When a surface Br atom (bonded to Ga of the adsorbate; 2.7 Å above the adsorbate-free surface's top heavy atom) beside reacted GaMe3 (split into C2H6BrGa (with Br from the slab, with no bond to the surface) and CH3 (on Si)) on (2×1)-reconstructed Si(100) surface with each dimer atom capped by one Br (surface coverage 0.85 nm⁻²) is calculated with HSE06 ΔSCF on r2SCAN+rVV10 geometries (remark: its lab check passed, but had no case like this; other products may be lower), the Br 3d5/2 core-level binding energy (CLBE, from the surface's pre-adsorption vacuum level, aligned to one measured peak) is 74.02 eV.